Computed values

Q: What does DFT (LDA) give for In₃GaTe₂Se₂ [F222, #22]?
A: The theoretical energy band gap is 0.00 eV.

Q: What does DFT-PBEsol give for Nb2O5 [Pbam]?
A: The relative energy vs. the I4/mmm polymorph is -65.34 meV atom⁻¹.